First-principles data

crystal  symmetry  theory  ΔEf [eV atom⁻¹]
RbAgSeTe₂  #15  r2SCAN  -0.46
strontium gallium oxide SrGa₂O₄  #4  r²SCAN+D3(BJ)  -2.49
cadmium mercury magnesium sulfide Cd₂HgMg₂S₅  #160  r2SCAN  -1.03
ZrTi3N2  Imma  MACE-MPA-0 (machine-learned potential)  -1.26
magnesium copper phosphide MgCuP  #216  MACE-MPA-0+D3(BJ) (machine-learned potential)  -0.37
tin cadmium zinc oxide Sn₃CdZn₂O₆  #156  r2SCAN  -1.16
potassium lanthanum titanium oxide KLaTi₂O₆  #12  PBEsol  -3.06
Mg₂Zr₂Au₂AgZn  #115  mBEEF  -0.56